| Compound | Symmetry | System | Functional | Remark | Result |
|---|---|---|---|---|---|
| CoGe2 | Cmce | +2% uniaxial strain along [100], other dimensions held | r2SCAN | - | mean distance to the nearest neighbour 2.461 Å; shortest distance from Co to its first shell of neighbours 2.458 Å; longest distance from Co to its first shell of neighbours 2.567 Å |
| Mo4IrRhCu2 intermetallic | No. 123 | - | HSE06 | - | density of states within about 0.2 eV of the Fermi level 0.751 states/eV per atom |
| AsSe2 | R-3m | - | r2SCAN | doubtful: it includes the strain energy of another functional's geometry | energy of formation 0.0 eV/atom |
| Sc2MoO6 | I-42m | - | PET-OMAD-S (machine-learned potential) | - | lowest optical phonon at the zone centre (negative if imaginary) 97.69 cm⁻¹ |